{"formula": "Ag₄BC", "sg": "P4/mmm, tetragonal", "xc": "r2SCAN", "remark": "doubtful: the cell and its end members may not have kept one structure", "energy relative to the composition-weighted average of Ag₂B and Ag₂C in their Fm3̄m forms [meV per atom]": -3.808}
{"formula": "Ag8B3C", "sg": "Pm-3m", "xc": "PBEsol", "remark": "doubtful: the cell and its end members may not have kept one structure", "energy relative to the composition-weighted average of Ag₂B and Ag₂C in their Fm3̄m forms [meV per atom]": -4.750}